Within hybrid DFT (HSE06), rhombohedral Ba2Rh2Zn (#166) (-0.8% biaxial strain in the (0001) plane) is found to have a volume of 33 Å³ per atom.
Within DFT (r2SCAN), tetragonal Mg2LaNbO6 (#87) is found to have an electron effective mass of 0.36 electron masses.
Within DFT (PBEsol), trigonal InGa5As6 (#157) is found to have an elastic constant C33 of 144.5 GPa, an elastic constant C44 of 31.53 GPa, a Poisson's ratio (Hill average) of 0.256, a Vickers hardness (empirical estimate) of 5.863 GPa, a longitudinal speed of sound in a polycrystal of 4.691 km/s and a transverse speed of sound in a polycrystal of 2.686 km/s.
Hg2Ge2P3Sb (C2) (on the lattice of Hg2Ge2P3As) was studied in PET-MAD-S 1.6 (machine-learned potential), where its lowest optical phonon at the zone centre (negative if imaginary) equals 32.55 cm⁻¹.
trigonal InMnGaF6 (#149) (+3% biaxial strain in the (0001) plane) was studied in r2SCAN+rVV10, where its largest spin moment on one atom equals 4.457 μB, its energy relative to the unstrained cell equals 7.713 meV/atom and its mean in-plane stress, positive in tension equals 2.617 GPa.
trigonal Sc2AgGa3 (#156) was studied in DFT (r2SCAN) (remark: without LO-TO splitting), where its highest zone-center phonon equals 238 cm⁻¹.
tetragonal CaMoO4 (#141) was studied in DFT (r2SCAN), where its shear modulus (Hill average) equals 29.86 GPa, its Young's modulus (Hill average) equals 79.66 GPa, its elastic constant C11 equals 154.3 GPa, its elastic constant C12 equals 33.66 GPa, its elastic constant C13 equals 46.36 GPa and its elastic constant C33 equals 159.6 GPa. As measured, CaMoO4 (I41/a) has a Young's modulus of 103 GPa. As measured, CaMoO4 (powellite, I41/a) has a shear modulus of 39.9 GPa (single crystal, 298 K, isotropic average).
AlGa2SbO7 (Cm) was studied in DFT (r2SCAN), where its static dielectric constant equals 11.
Within DFT (LDA), orthorhombic Zr3Ti3Mn2CoPd3 (#35) (remark: doubtful: it includes the strain energy of another functional's geometry) is found to have a formation energy of -0.4 eV per atom.
monoclinic Pb3CdSSe3 (#8) was studied in DFT (PBEsol), where its transverse speed of sound in a polycrystal equals 1.753 km/s and its elastic Debye temperature equals 196.8 K.
hexagonal TlAlO2 (#194) was studied in DFT (PBEsol), where its density of states within about 0.2 eV of the Fermi level equals 0.098 states/eV per atom.
trigonal Sn2SiGe3 (#156) was studied in optPBE-vdW, where its volume equals 28 Å³ per atom.
PbSiTeO6 (P312) was studied in DFT (r2SCAN), where its electron effective mass equals 0.49 electron masses.
Y4In3GaSe2 (Pm) (+2.4% uniaxial strain along [010], other dimensions held) was studied in DFT (r2SCAN) (remark: without LO-TO splitting), where its highest zone-center phonon equals 217 cm⁻¹.
Within DFT (r2SCAN), AuCu5Sn2 (I4/mmm) (on the lattice of AuCu5Ga2) is found to have a density of states within about 0.2 eV of the Fermi level of 0.248 states/eV per atom.
Within vdW-DF, rhombohedral SbInO3 (#161) is found to have a volume of 16 Å³ per atom.
Within DFT (PBEsol), rhombohedral Hf2CdC (#166) is found to have a density of states within about 0.2 eV of the Fermi level of 0.427 states/eV per atom.
monoclinic Sc2InYN4 (#8) was studied in GW (G0W0@HSE06), where its calculated smallest direct gap equals 2.578 eV.
Within DFT (r2SCAN), tetragonal La2ScSnN (#123) is found to have a formation energy of -1.1 eV per atom.
tetragonal Ca2LaY (#99) was studied in r2SCAN+D3(BJ), where its volume equals 38 Å³ per atom.
monoclinic Sc2GaN3 (#11) was studied in PET-OMAD-S (machine-learned potential), where its volume equals 11 Å³ per atom.
Within r2SCAN+D4, orthorhombic CaHP (#62) (remark: without LO-TO splitting) is found to have a highest zone-center phonon of 2250 cm⁻¹.
rhombohedral MgGaAlO4 (#160) (on the lattice of MgInAlO4) was studied in GW (G0W0@r2SCAN), where its calculated smallest direct gap equals 4.395 eV.
Within DFT (LDA), trigonal CsKZrF6 (#149) (-1.5% biaxial strain in the (10-10) plane) is found to have a calculated band gap of 6.7 eV.